Calculations on Cl at the (11-22)[1-100] symmetric tilt grain boundary in hcp Ru (one solute atom per 0.95 nm²) with DFT (r2SCAN) (remark: not checked against measurements; the host has moments that may be an artifact) yield a solute segregation energy at the fracture surface, lowest-energy site of both surfaces, relative to a substitutional site in bulk Ru (negative means attraction to the surface) of -6.65 eV.